Calculated properties

At the r2SCAN level, Pd₂ZnAl₂ (P3̄m1, no. 164) shows a bulk modulus of 136 GPa. According to PBE, CsAuI₂ (Pa3̄, no. 205) (spin-restricted) has a V/N of 56.5 Å³/atom. According to r2SCAN, witherite (BaCO₃) has a density of 4.30 g/cm3, a decomposition energy ΔE_d (compound minus competing phases) of -391 meV per atom and a crystal binding energy relative to isolated atoms of 6.09 eV atom⁻¹. Measurements on it find a density of 4.308 g/cm³ (witherite, calculated from unit cell). According to r2SCAN, Be₁₆C₃N₇ (R3̄m, no. 166) has a density of 2.59 g/cm3, a decomposition energy ΔE_d (compound minus competing phases) of 79 meV per atom, a crystal binding energy relative to isolated atoms of 5.34 eV atom⁻¹ and a D(E_F) of 0.06 per eV per atom. At the HSE06 level, CdCN₂ (R3̄m, no. 166) shows a calculated E_gap of 3.63 eV. At the r2SCAN level, Mg₅Fe₂H₁₂ (Cm, no. 8) shows an E_f of -0.24 eV atom⁻¹. At the r2SCAN level, LiMnF₄ (I4₁md, no. 109) shows a max. atomic moment of 3.25 μ_B, a magnetisation μ_0M of 0.70 T and a FM stabilisation energy against the most favourable competing order of 4 meV per magnetic atom. According to a learned potential, which relaxed it where DFT didn't, KMn₂Cd₂P₃ (R3m, no. 160) has an equilibrium volume predicted by a machine-learned interatomic potential of 22.65 Å³/atom, a ML-potential formation energy at its own relaxed geometry of -0.329 eV atom⁻¹ and an energy above hull (E_hull) from relaxation with only a machine learning interatomic potential of 121 meV per atom. At the r2SCAN level, HfVNiB₆ (Pmma, no. 51) shows a V/N of 8.4 Å³/atom. At the r2SCAN+D4 level, Y6Bi2Se5S7 (Pm) shows a V/N of 27.9 Å³/atom. According to HSE06, NaAuTe₄ (P2/c, no. 13) has a calculated E_gap of 0.85 eV. At the DD-r2SCANH with spin-orbit coupling level, ordered Cs₀.₅Rb₀.₅Cl (Fm3̄m, no. 225) shows a DD-r²SCANH E_g(min. direct) − E_g(fundamental) of 0.00 eV. At the r2SCAN level, Mn₆Zn₂N (I4/mmm, no. 139) shows a V/N of 13.5 Å³/atom. At the r2SCAN level, ZrSnF₆ (R3̄, no. 148) shows a density of 3.30 g/cm3, a decomposition energy ΔE_d (compound minus competing phases) of 82 meV per atom and a crystal binding energy relative to isolated atoms of 5.13 eV atom⁻¹. In experiments on ZrSnF6 (phase not stated), the density is 4.21 g/cm³ (298 K). According to r2SCAN, Hf3As (C2/c) has an E_f of -0.72 eV atom⁻¹. At the PBE level, Pt3Th2Cl14 (C2/m) shows a net spin moment of 0.00 μB/atom. According to r2SCAN+U, LiMn₃O₂(BO₃) (Ama2, no. 40) has a max. atomic moment of 3.98 μ_B, a magnetisation μ_0M of 0.00 T and a FM stabilisation energy against the most favourable competing order of -107 meV per magnetic atom. According to r2SCAN, HgSb₂O₆ (P3̄1m, no. 162) has a density of 7.50 g/cm3, a decomposition energy ΔE_d (compound minus competing phases) of -11 meV per atom and a crystal binding energy relative to isolated atoms of 3.79 eV atom⁻¹. According to PBE, Heusler Ni₂TiGa (Fm3̄m, no. 225) has a shear modulus G of 48.8 GPa and an E-modulus of 133 GPa. According to vdW-DF-cx, SrAu₂SnS₄ (I222, no. 23) has an E_f of -0.71 eV atom⁻¹. According to PBE with spin-orbit coupling in second variation, Tl₂TcF₆ (P3̄m1, no. 164) has a magnetocrystalline anisotropy constant K (PBE) of 0.91 MJ/m³, a MAE per magnetic atom (PBE) of 0.812 meV and a m_orb of the most magnetic atom (PBE) of -0.065 μ_B. At the r2SCAN+U level, La2RuVO6 (P21/c) (remark: the magnetic order is undecided) shows a net spin moment of 0.00 μB/atom. At the r2SCAN+rVV10 level, AcRu₂As₂ (I4/mmm, no. 139) shows a bulk modulus of 118 GPa. According to PBE, Li2TiO3 (C2/m) has a density of 3.36 g/cm3, a decomposition energy ΔE_d (compound minus competing phases) of -45 meV per atom and a crystal binding energy relative to isolated atoms of 5.62 eV atom⁻¹. Experiment gives Li2TiO3 (C2/c) a density of 3.42 g/cm³. According to r2SCAN+D4, NbO2I (Pnma) has a V/N of 19.6 Å³/atom. According to r2SCAN+rVV10, RbMn2CuAs2 (I4/mmm) has a density of 4.89 g/cm3, a decomposition energy ΔE_d (compound minus competing phases) of 79 meV per atom and a crystal binding energy relative to isolated atoms of 3.41 eV atom⁻¹. At the r2SCAN+U level, Pb₂TiVO₆ (P4mm, no. 99) shows a V/N of 13.5 Å³/atom. According to PBE, KBaTaSe₄ (P2₁/m, no. 11) has a density of 4.56 g/cm3, a decomposition energy ΔE_d (compound minus competing phases) of -71 meV per atom and a crystal binding energy relative to isolated atoms of 4.38 eV atom⁻¹. According to HSE06, PbReO₄Cl (Pmn2₁, no. 31) has a calculated E_gap of 4.38 eV. According to r2SCAN+U, CoPdCl₄ (P2₁/m, no. 11) has a density of 3.74 g/cm3 and a decomposition energy ΔE_d (compound minus competing phases) of 40 meV per atom. According to r2SCAN, LiYbSn (P6̄m2, no. 187) has a V/N of 23.8 Å³/atom. At the r2SCAN level, Hf₄AsTe₃ (P6̄m2, no. 187) shows a density of 10.79 g/cm3, a decomposition energy ΔE_d (compound minus competing phases) of 67 meV per atom, a crystal binding energy relative to isolated atoms of 5.23 eV atom⁻¹ and a D(E_F) of 0.46 per eV per atom.